DFT results

LiNb₃O₈ (lithium triniobate) (Cmcm), oxygen-site carbon, Wyckoff site 4c, atomic coordinates 0, 0.79, 0.25 by r2SCAN with HSE06 band edges => no. of unpaired e⁻ (charge +4) 0.00, no. of unpaired e⁻ (charge +3) 1, no. of unpaired e⁻ (charge +2) 0.00, no. of unpaired e⁻ (charge -2) 0.00
orthorhombic yttrium nickelate perovskite, (1 0 0) face, terminated by 2 O over Y by r²SCAN => outward shift δz of outer O atoms with respect to mid-slab -0.18 Å
NiAs-type PtSn (P63/mmc), (10-11) surface, ending in half a plane of Pt over Sn by r²SCAN => mean in-plane tensile surface stress -0.2 N/m
Al₂CS (I4̄2d), sulfur on the aluminum site by DD-RSH-CAM => ε(3+/2+) − E_v 0.17 eV, E_c − ε(3+/2+) 2.74 eV, ε(2+/+) − E_v 0.43 eV, E_c − ε(2+/+) 2.48 eV, ε(+/0) − E_v 1.20 eV, E_c − ε(+/0) 1.71 eV
orthorhombic MnAl₆, (0 0 1) face, terminated by half a plane of Al over Al by r²SCAN => outward shift δz of outer Al atoms with respect to mid-slab -0.19 Å
AgGaTeSe (Cc), N on Te's site, in the growth that favours it most by r2SCAN+rVV10 with HSE06 band edges => ΔE_f(q = 0) with the Fermi energy at the VBM 3.13 eV, ΔE_f(q = -1) with the Fermi energy at the VBM 3.16 eV
BaNi₂S₄ (P2₁/m), (0 0 1) face, terminated by S over 2 S, from the bulk band edges by r²SCAN => electron affinity χ 5.3 eV
SrAu2Sn2 (P4/nmm), (100) surface, ending in SrAu2Sn2 over SrAu2Sn2 by r²SCAN => mean in-plane tensile surface stress 1.5 N/m
Rb₂SrThS₄ (P2/m), thorium-site holmium, in the growth limit that most favours this defect by r2SCAN+rVV10 with HSE06 band edges => ΔE_f(q = +1) with the Fermi energy at the VBM 0.73 eV, ΔE_f(q = 0) with the Fermi energy at the VBM 0.96 eV, ΔE_f(q = -1) with the Fermi energy at the VBM 1.85 eV
Zn₂MoO₄(TeO₃) (P2₁), (1 0 1) face, terminated by Zn over O by r²SCAN => surface formation energy 0.6 J m-2
Cs₂NaCoCl₆ (Immm) by r2SCAN+U+rVV10 => NN Co–Cl separation 2.37 Å, NN Na–Cl separation 2.73 Å, NN Cs–Cl separation 3.60 Å
AlV₂O₄ (I4₁/amd), (1 1 0) face, terminated by half a plane of Al over V₂O₄ by r²SCAN => vacuum work function 4.5 eV
PdSO₃ (palladium(II) sulfite) (P2₁/m) by r2SCAN+rVV10 => NN S–O separation 1.51 Å, NN Pd–O separation 2.02 Å
CdGeN₂ (cadmium germanium nitride) (I4̄2d), germanium on the cadmium site by DD-RSH-CAM (remark: further charges may be stable) => ε(2+/+) − E_v 2.18 eV, E_c − ε(2+/+) 0.06 eV, ε(+/0) − E_v 2.23 eV, E_c − ε(+/0) 0.02 eV
Ba₂SiSe₄ (P2₁/m), silicon interstitial by DD-RSH-CAM => ε(−/2−) − E_v 3.05 eV, E_c − ε(−/2−) 0.77 eV
C₁₈H₁₅CrNO₃ (P1̄), missing carbon atom, 2i site at (0.01, 0.17, 0.91) by r2SCAN+rVV10 with HSE06 band edges => zero-phonon line for hole capture in charge state -1 3.24 eV, Franck–Condon shift for hole capture at charge -1 0.89 eV, mean phonon energy ħω for hole capture at q = -1 80 meV, crossing-point barrier for nonradiative multiphonon hole capture by the center in charge state -1 1.54 eV, emission peak energy for radiative hole capture in charge state -1 2.34 eV, emission linewidth at 300 K for hole capture by the -1 charge state 0.66 eV
PrErH₂Cl₄ (P6̄m2), missing chlorine atom, 2h site at (1/3, 2/3, 0.37), chemical potentials set by the decomposition phases by r2SCAN+rVV10 with HSE06 band edges (remark: further charges may be stable) => ΔE_f(q = +1) with the Fermi energy at the VBM -2.00 eV, ΔE_f(q = 0) with the Fermi energy at the VBM 1.32 eV, ΔE_f(q = -1) with the Fermi energy at the VBM 5.98 eV
Li₃DySb₂ (P3̄m1), interstitial hydrogen by HSE (remark: 4f levels left out) => ε(0/−) − E_v 0.00 eV, E_c − ε(0/−) 0.12 eV
pyrochlore thulium dititanate, small electron polaron by r²SCAN => E_trap 0.54 eV, energy level below the conduction band minimum 1.46 eV, structural distortion energy ΔE_dist 0.92 eV, barrier height for site-to-site hopping 0.09 eV
Mg₂TaN₃ (C2/m), magnesium interstitial by r2SCAN with HSE06 band edges (remark: further charges may be stable) => ε(2+/+) − E_v 2.12 eV, E_c − ε(2+/+) 0.01 eV, ε(+/0) − E_v 2.13 eV, E_c − ε(+/0) 0.00 eV
Zn3BeO4 (Pmn21), (100) surface, ending in O over 2 Zn, from the bulk band edges by r²SCAN => electron affinity χ 3.9 eV
Ti4TaC5 (I4/m), (001) surface, ending in Ti4TaC5 over Ti4TaC5 by r²SCAN => vacuum work function 4.1 eV
cubic perovskite YRh₃B, (1 1 0) face, terminated by half a plane of Rh over YRhB by r²SCAN => vacuum work function 4.0 eV
MgBeSe2 (I-42d), Li on Mg's site by r2SCAN with HSE06 band edges (remark: further charges may be stable) => no. of unpaired e⁻ (charge 0) 1, no. of unpaired e⁻ (charge -1) 0.00